With DFT (r2SCAN), we obtain for BaNiCuAs₂ (I-4m2) a Ni quadrupolar coupling constant C_Q (absolute value) of 3.82 MHz, a max. NQR freq. (Ni) of 1.91 MHz, a principal component of the electric field gradient at the copper site of 1.01 ×10²¹ V/m², a (V_xx − V_yy)/V_zz at the Cu site of 0.00, a Cu quadrupolar coupling constant C_Q (absolute value) of 5.36 MHz and a max. NQR freq. (Cu) of 2.68 MHz.
With DFT (r2SCAN), we obtain for Ba₂Sr₂Pt₃ (C2/m) an E_f of -0.74 eV per atom.
With DFT (r2SCAN), we obtain for Fe₂Sb₃Se (Pm) a modulus of rigidity of 56.5 GPa, an elastic modulus of 130 GPa, a Poisson's ratio (μ) of 0.15, a mass density of 7.65 g/cm³, a bulk modulus (K) of 58.5 GPa and an elastic anisotropy (universal index) of 1.6.
Calculations on Cs₂LaInCl₆ (P2₁/c) with r2SCAN+rVV10 yield a Bader partial charge averaged over Cs sites of 0.88 e, a Bader partial charge averaged over La sites of 2.10 e, a Bader partial charge averaged over In sites of 0.81 e and a Bader partial charge averaged over Cl sites of -0.78 e.
With DFT (r2SCAN), we obtain for LaCu₂Sn₂ (P4/nmm) a computed SOC-corrected band gap of 0.00 eV.
Calculations on VNiGa₂ (P4/mmm) with DFT (r2SCAN) yield a V 3d contribution to N(E_F) in states per eV per V atom of 0.55, a Ni 3d contribution to N(E_F) in states per eV per Ni atom of 0.38, a Ga 4s contribution to N(E_F) in states per eV per Ga atom of 0.014 and a Ga 4p contribution to N(E_F) in states per eV per Ga atom of 0.16.
With r2SCAN+rVV10, we obtain for C12H8Br2FeN4 (Pnnm) an average electron effective mass of 8.60 m_0.
Calculations on LaNiRhGaP (P4/nmm) with DFT (r2SCAN) yield a P 3p orbital occupancy per atom of 3.5 and a centroid of the occupied P 3p PDOS (E_F = 0) of -4.60 eV.